According to r2SCAN+rVV10, the reaction H2O(g) → OH* + H* (dissociative adsorption) at the two atoms of one dimer (bare Si and bare Si) on otherwise H-covered Si(001) with a (2×1) reconstruction (slab model with a 2.36 nm² lateral cell) has a d(O–Si) at the TS (bond formed) of 1.83 Å, a d(H–Si) at the TS (bond formed) of 1.93 Å, a d(O–H) at the TS (bond cleaved) of 1.21 Å and a lower bound on the imaginary frequency of the transition state of 1165 cm⁻¹.

According to r2SCAN+rVV10, the reaction butanal → C4H8O(CH3)* (in which the surface's Si-C bond parts, with what it took from the surface in brackets) on methylated amorphous SiO2 (a model of SiOCH), with 2.8 Si-CH3 and 1.4 OH per nm² (1.45 nm² cell) (remark: one patch of a glass that a learned potential made; the slab may have a lower form) has a d_TS(O–Si) of the bond formed in the reaction of 1.82 Å, a C-C separation at the saddle point (bond formed in the reaction) of 2.00 Å, a d_TS(Si–C) of the bond cleaved in the reaction of 2.08 Å and a lower bound on the imaginary frequency of the transition state of 513 cm⁻¹.

At the r2SCAN+rVV10 level, the reaction H2O(g) → OH* + H* (dissociative adsorption; OH goes to the Si atom and H to the C atom) at an atom of a step's edge and a top atom bonded to it (bare C and bare Si) on bilayer-stepped 4H-SiC(0001), otherwise H-saturated (slab model with a 2.62 nm² lateral cell) shows a d(O–Si) at the TS (bond formed) of 1.83 Å, a d(H–C) at the TS (bond formed) of 1.70 Å, a d(O–H) at the TS (bond cleaved) of 1.13 Å and a lower bound on the imaginary frequency of the transition state of 894 cm⁻¹.

At the r2SCAN+rVV10 level, the reaction Ru(tmm)(CO)3 → RuC7H6O3* (in which the surface's Si-N bond parts; Ru(tmm)(CO)3 = tricarbonyl(trimethylenemethane)ruthenium) on amorphous Si₃N₄ surface with 4.3 F atoms and 4.3 NH groups per nm² (1.16 nm² of surface per supercell) (remark: one patch of a glass that a learned potential made; the slab has a lower form) shows a d_TS(O–Si) of the bond formed in the reaction of 2.06 Å, a d_TS(C–N) of the bond formed in the reaction of 1.71 Å, a d_TS(Si–N) of the bond cleaved in the reaction of 1.86 Å and a lower bound on the imaginary frequency of the transition state of 275 cm⁻¹.